Simulation summary

1. InP (No. 216), Ti_In at the P core of the 90° Shockley partial dislocation, Burgers vector 1/6⟨112⟩, line along ⟨110⟩, glide plane (111), core structure: glide set, with the double-period reconstruction, one defect per 16.7 Å of line: HSE06 on r2SCAN geometries (remark: the same calculation in r2SCAN missed its lab check in Si) binding energy to the dislocation (positive if they attract, Fermi level 0.55 eV above the valence band) 0.16 eV, binding energy to the dislocation (positive if they attract, Fermi level 1.35 eV above the valence band) 0.59 eV
2. SiC (No. 216), O interstitial at the C-core Lomer dislocation, Burgers vector 1/2⟨110⟩, line along ⟨110⟩, glide plane (001), core structure: 5/7 ring, one defect per 12.3 Å of line: r²SCAN (remark: this method missed its lab check in Si; the crystal between the cell's cores is strongly sheared) binding energy to the dislocation (positive if they attract, Fermi level 0.34 eV above the valence band) 4.26 eV, binding energy to the dislocation (positive if they attract, Fermi level 1.66 eV above the valence band) 4.26 eV
3. GaAs (No. 216), gold on the gallium sublattice at the Ga core of a vacancy-type Frank partial, Burgers vector 1/3⟨111⟩, line along ⟨110⟩, fault plane (111), lowest core structure found, one defect per 16.0 Å of line: r²SCAN (remark: this method missed its lab check in Si) binding energy to the dislocation (positive if they attract, Fermi level 0.09 eV above the valence band) 1.94 eV, binding energy to the dislocation (positive if they attract, Fermi level 0.85 eV above the valence band) 1.26 eV